Task: estimate the HSE06 result for Bi2Na3SbS6 (C2/m).
Answer: calculated band gap 1.64 eV

Q: What does r²SCAN give for Sn2In6Au (P-62m)?
A: The mean Bader charge on gold atoms is -1.08 e, the mean Bader charge on indium atoms is 0.28 e and the mean Bader charge on tin atoms is -0.30 e.

Q: What does HSE06 give for AgAuIn2S4 (I-42m)?
A: The calculated smallest valence-to-conduction band separation at the same k-point is 0.78 eV, the calculated energy gap including spin-orbit interaction is 0.69 eV and the calculated min. direct gap (incl. SOC) is 0.69 eV.

Task: estimate the r²SCAN result for SnAu3Ca3 (C2/m).
Answer: average Bader volume of Ca 15.0 Å^3, average Bader volume of Au 34.7 Å^3 and average Bader volume of Sn 27.8 Å^3